{"compound": "the gas-phase reaction Ge(nBu)Cl3 → GeHCl3 + C4H8", "system": "C4H8: 1-butene", "method": "transition-state theory on PBE0-D3(BJ)", "remark": "not checked against measurements", "common logarithm of the unimolecular rate coefficient in the high-pressure limit (s⁻¹), 200 °C": -22.2, "common logarithm of the unimolecular rate coefficient in the high-pressure limit (s⁻¹), 300 °C": -16.0, "common logarithm of the unimolecular rate coefficient in the high-pressure limit (s⁻¹), 400 °C": -11.6}
{"compound": "gas-phase dissociation Hdmamp⁺ → dmamp + H⁺", "system": "parent molecule: 1-dimethylamino-2-methyl-2-propanol, dmamp: 1-dimethylamino-2-methyl-2-propoxyl radical", "method": "ωB97M-V//ωB97X-D3(BJ)", "remark": "not checked against measurements", "ΔE_diss(0 K) [eV]": 10.47}
{"compound": "hexagonal Ti3SiC2", "space_group": "No. 194", "system": "Cu interstitial (Cu_i)", "method": "r2SCAN meta-GGA", "remark": "not checked against measurements", "solution energy of Cu relative to bulk Cu [eV]": 0.68}
{"compound": "amorphous 2:1:3 indium-gallium-zinc oxide", "system": "O vacancy (charge +1; the missing O was bonded to 2 In and 2 Zn; nearest metals Zn at 2.0 Å, In at 2.0 Å, In at 2.4 Å, Zn at 2.8 Å and In at 3.4 Å)", "method": "HSE06 on r2SCAN geometries", "remark": "not checked against measurements; a learned potential made the glass; it may ionize in a larger cell; this form is never the stable one in HSE06", "root-mean-square width of the entire electron spin resonance spectrum arising from indium, gallium and hydrogen hyperfine interactions [mT]": 465.4, "RMS field spread σ_B of the whole In, Ga and H EPR hyperfine pattern about its center of gravity (largest single-nucleus contribution excluded) [mT]": 20.1, "effective fraction of the ~160-atom cell over which the spin is delocalised (participation ratio)": 0.037}